Task: estimate the HSE result for a nearest-neighbor Hf_La–Hf_La pair in hexagonal La2O3 (charge +1, spin 1/2, about C1 symmetry, nucleus: La with 7 O at 2.38 to 2.73 Å, 3.99 Å from the atom with the most spin) (remark: this charge is never the stable one; the isotropic part lacks core polarization).
Answer: isotropic ¹³⁹La hyperfine coupling a 22.9 MHz and axial ¹³⁹La hyperfine coupling b (A∥ = a + 2b) -0.49 MHz